Simulation summary

PBEsol on r2SCAN+rVV10 geometries predicts that an M-phase (P21/c) HfO2 (111) film with 6 layers of metal ions and vacuum on both sides (clean surfaces, 1 substitutional Si for Hf in a 49 Å² lateral cell, dopants in the second cation layer) (remark: not checked against measurements) has a solution energy (taking up α-cristobalite and giving off monoclinic HfO2) of 1.515 eV per Si and a change on doping in the vacuum-level step (face near the dopants minus far face) of -0.04 eV.